{"compound": "monoclinic PdRuF7", "space_group": "P21", "method": "r²SCAN+rVV10", "total magnetic moment per atom [μB per atom]": 0.00}
{"compound": "La2Cu9Zn8", "space_group": "R-3m", "method": "r2SCAN", "E_f [eV per atom]": -0.20}
{"compound": "orthorhombic KBaCo2O6", "space_group": "Pmc21", "method": "r2SCAN", "atomic volume [Å3/atom]": 15.1}
{"compound": "Ag3NbSe3S", "space_group": "R3m", "method": "r²SCAN+rVV10", "minimum of the donor d character at the valence band edge and the acceptor d character at the conduction band edge [%]": 25}
{"compound": "trigonal K3Nb3O6(BO3)2", "space_group": "P31m", "method": "HSE06", "calculated lowest direct bandgap [eV]": 4.22, "density ρ [g cm⁻³]": 3.82, "E_compound − E_competing phases [meV per atom]": -12}
{"compound": "monoclinic Cs2Sc2Sn3O10", "space_group": "C2/m", "system": "no spin", "method": "r2SCAN", "density ρ [g cm⁻³]": 5.68, "atomization energy per atom [eV per atom]": 5.21}
{"compound": "orthorhombic Ca2MgF6", "space_group": "Immm", "method": "HSE06", "calculated lowest direct bandgap [eV]": 9.18}
{"compound": "monoclinic Li5Zn4Pb", "space_group": "C2", "method": "r2SCAN", "E_f [eV per atom]": -0.25}
{"compound": "rhombohedral Cd2Ga3CrO8", "space_group": "R-3m", "method": "r²SCAN+U", "calculated electronic band gap [eV]": 2.04}
{"compound": "cubic Li2AuSb", "space_group": "F-43m", "method": "HSE06", "calculated electronic band gap [eV]": 0.00}
{"compound": "orthorhombic Sc2ZnGa", "space_group": "Amm2", "method": "r2SCAN", "calculated electronic band gap [eV]": 0.00}
{"compound": "orthorhombic Sc4ZrAlSi4", "space_group": "Cmcm", "method": "PBE", "density ρ [g cm⁻³]": 3.66, "E_compound − E_competing phases [meV per atom]": 53, "atomization energy per atom [eV per atom]": 5.18, "DOS(E_F) [per eV per atom]": 0.66}
{"compound": "orthorhombic Fe2CoN", "space_group": "C2221", "method": "r2SCAN", "atomic volume [Å3/atom]": 10.2}
{"compound": "Cs4Na2Se3", "space_group": "Cmcm", "method": "PBE", "E_f [eV per atom]": -1.01}
{"compound": "tetragonal Ni3Ga3Ge4", "space_group": "I4mm", "method": "r2SCAN", "atomic volume [Å3/atom]": 14.9}
{"compound": "triclinic C5H8O4Se2", "space_group": "P1", "method": "r²SCAN+D4", "atomic volume [Å3/atom]": 11.0}
{"compound": "Nb2Ni3Si", "space_group": "P63/mmc", "method": "r2SCAN", "E_f [eV per atom]": -0.50}
{"compound": "Os2WTe3", "space_group": "P4/mmm", "method": "r2SCAN", "atomic volume [Å3/atom]": 23.4}
{"compound": "rhombohedral AgScTe2", "space_group": "R-3m", "method": "HSE06", "calculated lowest direct bandgap [eV]": 1.72}
{"compound": "orthorhombic InOCl", "space_group": "Pmmn", "method": "rev-vdW-DF2", "total magnetic moment per atom [μB per atom]": 0.00}
{"compound": "tetragonal Nb3Au2", "space_group": "I4/mmm", "system": "(110)-oriented surface", "method": "r2SCAN", "E_vac − E_F [eV]": 4.66}
{"compound": "Ni2In-type Rb2S", "method": "r2SCAN", "total magnetic moment per atom [μB per atom]": 0.00}
{"compound": "monoclinic Pd2S3Cl", "space_group": "C2/m", "method": "r²SCAN+rVV10", "E_compound − E_competing phases [meV per atom]": 26}
{"compound": "orthorhombic Na2CuP", "space_group": "Cmcm", "method": "HSEsol", "calculated electronic band gap [eV]": 1.25}